Within DFT-r2SCAN, antiperovskite Mn3RhN [#221] is found to have a density of 7.73 g/cm³, an E_hull (compound itself excluded from the hull) of -20 meV per atom, a cohesive energy of 4.50 eV/atom and a DOS at EF of 0.39 per eV per atom.
Na2MgGeO4 [#10] was studied in r²SCAN+U, where its volume per atom equals 10 Å³ per atom.